Computed values

| crystal | symmetry | system | functional | remark | result |
|---|---|---|---|---|---|
| C10H10Cl2HgN6O2 | P-1 | - | rVV10 | doubtful | conduction-band effective mass 4.64 m₀ |
| Ga4N2AsSb | P3m1, trigonal | - | MACE-MPA-0 (machine-learned potential) | - | B_0 49 GPa |
| ZrCoGe | Pnma | +1% uniaxial strain along [010] | HSE06 hybrid DFT | - | D(E) averaged from about 0.4 eV below to about 0.4 eV above E_F 0.460 states/eV per atom; strain energy 0.958 meV/atom; uniaxial stress (+ tensile, − compressive) 2.139 GPa |
| GaSiO3 | P-31m, trigonal | - | GGA-PBEsol | - | average volume per atom 11.5 Å³/atom |
| SnV2S5Te | P3m1 | - | PBEsol+DMFT | - | largest long-lived d-shell local moment in the paramagnetic state 0.666 Bohr magnetons; largest instantaneous d-shell magnetic moment 1.911 Bohr magnetons; effective mass enhancement 1.624 |
| TaNi7 | Fm-3m, cubic | -1.5% uniaxial strain along [110] | GGA-PBEsol | - | D(E) averaged from about 0.2 eV below to about 0.2 eV above E_F 1.320 states/eV per atom; strain energy 2.252 meV/atom; uniaxial stress (+ tensile, − compressive) -4.370 GPa |
| Ta6TiV3Ag2 | I4mm, tetragonal | on the lattice of Zr6TiV3Ag2 | GGA-PBEsol | - | D(E) averaged from about 0.4 eV below to about 0.4 eV above E_F 1.272 states/eV per atom |
| Cs2CrClBr5 | I4mm, tetragonal | +2.4% biaxial strain in the (001) plane, other dimensions held | AM05 | - | D(E) averaged from about 0.2 eV below to about 0.2 eV above E_F 1.103 states/eV per atom; spin polarization near E_F 72.37 %; maximum site-projected spin moment 2.420 Bohr magnetons |
| HfZrCo2B6 | C2/m, monoclinic | - | MACE-MPA-0 (machine-learned potential) | - | wavenumber of the lowest-lying optical phonon at the Brillouin zone centre (negative if imaginary) 106.2 cm⁻¹ |
| AtBr2Cl | Cmc21 | - | rVV10 | doubtful: it relaxed to a cell whose proportions differ from the given one's by over 8% | hole conductivity effective mass (directional harmonic mean) 1.300 m₀ |
| C6H18SSi2 | C2/c, monoclinic | at 8 GPa | r²SCAN+rVV10 | doubtful | hole conductivity effective mass (directional harmonic mean) 2.606 m₀ |
| MnFe2Pt2Pd | P4/mmm, tetragonal | - | AM05 | - | D(E) averaged from about 0.2 eV below to about 0.2 eV above E_F 0.738 states/eV per atom; spin polarization near E_F -34.47 %; maximum site-projected spin moment 3.529 Bohr magnetons |
| Mg2Zn2SSe2Te | Amm2, orthorhombic | - | v2-sregTM | - | computed direct band gap 1.250 eV |
| Pt2Ni3Sn4 | P3m1, trigonal | - | GGA-PBEsol | - | E_f -0.40 eV per atom |
| LaVNO | P4/mmm, tetragonal | - | r2SCAN meta-GGA | - | maximum site-projected spin moment 2.504 Bohr magnetons |
| CrNi7 | Fm-3m, cubic | - | OFR2 | doubtful: it includes the strain energy of another functional's geometry | E_f 0.03 eV per atom |
| SbF3 | P63/mmc | - | HSE03 | - | computed direct band gap 5.304 eV; median optical transition energy E_med 7.685 eV |
| NiVO4 | P2/c | -0.75% uniaxial strain along [010] | r2SCAN meta-GGA | - | average volume per atom 9.2 Å³/atom |
| Ti3Te2Se | R32, rhombohedral | on the lattice of Zr3Te2Se | PET-OMat-S (machine-learned potential) | - | c44 46.85 GPa; ν_VRH 0.152; aggregate compressional wave velocity V_P 4.158 km/s; polycrystalline shear wave velocity 2.663 km/s; Debye temperature derived from elastic moduli 306.4 K |
| Mn3S2Se | P63mc | - | DFT-LDA | doubtful: it includes the strain energy of another functional's geometry | E_f 0.01 eV per atom |
| YMnFeSi2 | F222, orthorhombic | - | DFT-LDA | - | D(E) averaged from about 0.4 eV below to about 0.4 eV above E_F 0.858 states/eV per atom; spin polarization near E_F -31.28 %; maximum site-projected spin moment 1.673 Bohr magnetons |
| TiInSn | Cmcm, orthorhombic | - | r2SCAN meta-GGA | - | D(E) averaged from about 0.2 eV below to about 0.2 eV above E_F 0.541 states/eV per atom |
| CsCdZn3As3 | Pmm2, orthorhombic | - | r2SCAN meta-GGA | doubtful: the gap is so narrow that the bands may be inverted | hole conductivity effective mass (directional harmonic mean) 0.276 m₀ |
| TiRhCoGe | R3m | +0.8% biaxial strain in the (0001) plane | GGA-PBEsol | - | perpendicular strain ε_⊥ along the (0001) normal -0.652 % |